With LDA (VWN), we obtain for Np₂Pt₂Sn in No. 127 a magnetic moment of 1.4 μB/atom. Calculations on α-CF₄ (external pressure of 8 GPa) with HSE06+D3 yield a longest distance from C to its first shell of neighbours of 1.320 Å and a change in volume of -29.07 %. With DFT (r2SCAN), we obtain for V4Mn5 in I4/mmm (+1.5% shear strain between [001] and [100]) a mean distance to the nearest neighbour of 2.440 Å, a shortest distance from V to its first shell of neighbours of 2.436 Å and a longest distance from V to its first shell of neighbours of 2.518 Å. With hybrid DFT (HSE06), we obtain for Pt₁₀SnPb in No. 47 a formation energy of -0.2 eV/atom.